DFT results

With HSE06 on r²SCAN geometries, we obtain for an O atom (bonded to 1 In, 2 Ga and 1 Zn at 1.87 to 2.59 Å) in InGaZnO4 (amorphous, low density, 5.53 g/cm³) (defect-free, quenched sample 8) (remark: such values missed their lab check; a learned potential made the glass) an electric quadrupole coupling constant C_Q of the O-17 nucleus of 4.20 MHz.